Q: What does r²SCAN on HSE06 geometries give for the C–Y complex (C_Al–Y_Al) in alpha-Al₂O₃ [R-3c, no. 167] (charge 0, spin 1/2, about C1 symmetry, nucleus: O with 1 C at 1.38 Å and 3 Al at 1.95 to 2.18 Å, 1.38 Å from the atom with the most spin)?
A: The electric quadrupole interaction constant eQV_zz/h of O-17 is -8.87 MHz and the spin density integrated over the atom's Voronoi cell is 0.062 electrons.